At the ωB97M-V//ωB97X-D3(BJ) level, dissociative electron attachment to gas-phase MoO2S yielding O⁻ and MoOS (remark: not checked against measurements; unsure, as CCSD(T) disagrees) shows a thermochemical threshold energy at 0 K of 4.14 eV. According to ωB97M-V//ωB97X-D3(BJ), loss of a neutral Ge atom on electron ionization of gaseous Ge(SiH3) to leave SiH3⁺ and 2 free electrons (remark: not checked against measurements; an atom's spin-orbit lowering may be too small) has a thermochemical threshold energy at 0 K of 10.33 eV. At the ωB97M-V//ωB97X-D3(BJ) level, the gas-phase electron-impact ion-pair formation e⁻ + (LiF)2 → LiF⁺ + LiF⁻ + e⁻ (remark: not checked against measurements) shows a thermochemical threshold energy at 0 K of 13.31 eV. According to B2GP-PLYP-D3(BJ)//ωB97X-D3(BJ), gas-phase dissociative attachment (e + P(SiH3) → SiH3 + P⁻) (remark: not checked against measurements) has a thermochemical threshold energy at 0 K of 1.93 eV. According to B2GP-PLYP-D3(BJ)//ωB97X-D3(BJ), the gas-phase dissociative ionization e⁻ + SnH2F2 → SnHF2⁺ + H + 2 e⁻ (remark: not checked against measurements) has a thermochemical threshold energy at 0 K of 11.96 eV. According to ωB97M-V//ωB97X-D3(BJ), the gas-phase dissociative electron attachment e⁻ + Rh(acac)(CO) → Rh(CO) + acac⁻ (acac: acetylacetonato) (remark: not checked against measurements) has a thermochemical threshold energy at 0 K of 0.61 eV. At the ωB97M-V//ωB97X-D3(BJ) level, the gas-phase electron-impact dissociative ionization e + TeBr2 → TeBr⁺ + Br + 2e (remark: not checked against measurements) shows a thermochemical threshold energy at 0 K of 10.65 eV. According to ωB97M-V//ωB97X-D3(BJ), the gas-phase dissociative electron attachment e⁻ + SbH2(OiPr) → SbH(OiPr) + H⁻ (remark: not checked against measurements) has a thermochemical threshold energy at 0 K of 1.93 eV. According to PBE0-D3(BJ)//ωB97X-D3(BJ), the TeO2(OH)⁺ (rearranged structure) + OH⁻ ion-pair channel of electron collisions with TeO2(OH)2 in the gas phase (remark: not checked against measurements) has a thermochemical threshold energy at 0 K of 10.37 eV. According to PBE0-D3(BJ)//ωB97X-D3(BJ), the gas-phase dissociative electron attachment e⁻ + CH2C≡CH → CH2C⁻ + CH (parent molecule: propargyl radical) (remark: not checked against measurements) has a thermochemical threshold energy at 0 K of 6.48 eV. At the PBE0-D3(BJ)//ωB97X-D3(BJ) level, the gas-phase dissociative ionization e⁻ + TeH(NMe2) → Te(NMe2)⁺ + H + 2 e⁻ (remark: not checked against measurements) shows a thermochemical threshold energy at 0 K of 9.91 eV. At the B2GP-PLYP-D3(BJ)//ωB97X-D3(BJ) level, the gas-phase ion-pair formation e⁻ + nPrNH2 → NH2CH2CH2⁺ (rearranged) + CH3⁻ + e⁻ (parent molecule: propylamine) (remark: not checked against measurements) shows a thermochemical threshold energy at 0 K of 8.93 eV. According to B2GP-PLYP-D3(BJ)//ωB97X-D3(BJ), MoCl3⁻ formation by electron attachment to gas-phase MoCl4 with loss of a neutral chlorine atom (remark: not checked against measurements) has a thermochemical threshold energy at 0 K of 1.09 eV. At the PBE0-D3(BJ)//ωB97X-D3(BJ) level, the gas-phase dissociative ionization e⁻ + ZrMeCl → ZrCl + CH3⁺ + 2 e⁻ (remark: not checked against measurements; a ground state's spin is unsure) shows a thermochemical threshold energy at 0 K of 13.02 eV. According to ωB97M-V//ωB97X-D3(BJ), the gas-phase dissociative ionization e⁻ + Nb(O)Me → NbO + CH3⁺ + 2 e⁻ (remark: not checked against measurements) has a thermochemical threshold energy at 0 K of 12.36 eV. At the CCSD(T)//ωB97X-D3(BJ) level, the gas-phase dissociative electron attachment e⁻ + Et2O → CH3CHOCH2CH3⁻ + H (parent molecule: diethyl ether) (remark: not checked against measurements) shows a thermochemical threshold energy at 0 K of 4.19 eV.